Calculated properties

With r²SCAN, we obtain for monoclinic Hf₄Cu₂Zn₅ (P2/m) an Im ε_inter at ħω = 3 eV of 11 and an Im ε_inter at ħω = 5 eV of 8.1. Calculations on rhombohedral Y₆SeO₁₂ (R3̄) with r²SCAN yield an elastic constant C11 of 255 GPa, an elastic constant C12 of 123 GPa, an elastic constant C13 of 99.3 GPa, an elastic constant C33 of 251 GPa, an elastic constant C44 of 80.2 GPa and an elastic constant C14 of -4.9 GPa. Calculations on tetragonal Ni₁₂Al₄C (P4/mmm) with r²SCAN yield an enthalpy of formation of -0.4 eV per atom. With r²SCAN, we obtain for Mn2NiIr (I-4m2) a first-neighbor distance r(Mn–Ir) of 2.61 Å and a first-neighbor distance r(Mn–Ni) of 2.61 Å. Calculations on CaCoSnO4 (Imma) with r2SCAN+U yield an E above hull of 57 meV per atom, a calculated density of 5.07 g/cm³ and a heat of formation with spin-orbit effects included of -2.141 eV per atom. With r²SCAN, we obtain for tetragonal CaPtSn₃ (I4mm) a L* of 81, a CIE a* of 0.00, a b* coordinate in CIELAB colour space of -2 and a colour coordinate C* (CIELAB) of 2. Calculations on tetragonal Sc₂MnAl (P4/mmm) with r²SCAN yield a shear modulus G of 46.5 GPa, a Young modulus of 115 GPa, a negative ratio of transverse to axial strain of 0.24, a calculated density of 3.68 g/cm³, a bulk modulus (K) of 72.5 GPa and a Ranganathan–Ostoja-Starzewski anisotropy index of 1.8. With r2SCAN+U, we obtain for rhombohedral MgNi₂WO₆ (R3) a maximum local spin magnetic moment μ_spin within a sphere of 1.67 Bohr magnetons. With r²SCAN, we obtain for monoclinic Zn₃TeO₆ (C2/c) an enthalpy of formation of -1.5 eV per atom. With r²SCAN, we obtain for monoclinic AmAt₂·2H₂O (C2/c) an electron effective mass of 0.20 m0. With r²SCAN, we obtain for tetragonal TiCo₂Ga₅ (I4/mmm) a mean net atomic charge of Ti from Bader analysis of 1.20 e, a mean net atomic charge of Co from Bader analysis of -0.36 e and a mean net atomic charge of Ga from Bader analysis of -0.10 e. Calculations on monoclinic Rb₃Nd₂HoTe₆ (C2/m) with r2SCAN+rVV10 yield a 4p orbital population per Rb atom (occupied states) of 6.0, a centroid of the occupied Rb 4p PDOS (E_VBM = 0) of -11.08 eV, a 5d orbital population per Nd atom (occupied states) of 1.8, a 5d orbital population per Ho atom (occupied states) of 1.8, a 5s orbital population per Te atom (occupied states) of 1.7 and a centroid of the occupied Te 5s PDOS (E_VBM = 0) of -9.95 eV.